A15 Mo3Si (space group Pm-3n, #223), biaxially strained by -3% in the (001) plane; r2SCAN meta-GGA; theoretical density 9.354 g/cm3; mean distance to the closest neighbouring atom 2.470 Å; minimum first-shell distance around Si 2.651 Å; maximum first-shell bond length around silicon 2.761 Å; εzz (z normal to the (001) plane) 1.952 %; vs experiment: unstrained Mo3Si (A15, Pm-3n): density 8.97 g/cm³ (from lattice constants, X-ray)
tetragonal LuGa2Al2 (space group I4/mmm, #139); r2SCAN meta-GGA; theoretical density 6.677 g/cm3; mean distance to the closest neighbouring atom 2.612 Å; a-axis lattice constant 4.059 Å; unit-cell edge length c 11.12 Å; average Lu-site bond length (16 nearest neighbors) 3.277 Å
orthorhombic Zr3Ti2Si3 (space group Cmcm, #63); r2SCAN meta-GGA; theoretical density 5.253 g/cm3; mean distance to the closest neighbouring atom 2.602 Å; a-axis lattice constant 3.793 Å; unit-cell edge length b 11.30 Å; unit-cell edge length c 13.39 Å; average Ti-site bond length (4 nearest neighbors) 2.545 Å
orthorhombic Al5NPAs3 (space group Imm2, #44); HSE06 hybrid DFT; theoretical density 3.512 g/cm3; mean distance to the closest neighbouring atom 2.287 Å; a-axis lattice constant 3.815 Å; unit-cell edge length b 3.815 Å; unit-cell edge length c 26.30 Å; first-shell ⟨d⟩ at the Al site 2.309 Å
hexagonal Zr4TiC2Se (space group P-6m2, #187); r2SCAN meta-GGA; theoretical density 6.274 g/cm3; mean distance to the closest neighbouring atom 2.469 Å; a-axis lattice constant 3.369 Å; unit-cell edge length c 13.88 Å; average Ti-site bond length (12 nearest neighbors) 3.241 Å
orthorhombic YOCl (space group Pmmn, #59); HSE06+D3; theoretical density 3.507 g/cm3; mean distance to the closest neighbouring atom 2.367 Å; a-axis lattice constant 3.757 Å; unit-cell edge length b 4.150 Å; unit-cell edge length c 8.522 Å; average O-site bond length (4 nearest neighbors) 2.255 Å
orthorhombic Sn3Se4 (space group Pbam, #55); DFT (PBEsol); theoretical density 5.815 g/cm3; mean distance to the closest neighbouring atom 2.738 Å; a-axis lattice constant 8.118 Å; unit-cell edge length b 11.74 Å; unit-cell edge length c 4.029 Å; first-shell ⟨d⟩ at the Sn site 2.992 Å
orthorhombic SrPb2Te3 (space group Immm, #71); DFT (PBEsol); theoretical density 7.098 g/cm3; mean distance to the closest neighbouring atom 3.236 Å; a-axis lattice constant 4.605 Å; unit-cell edge length b 6.494 Å; unit-cell edge length c 13.85 Å; average Pb-site bond length (6 nearest neighbors) 3.243 Å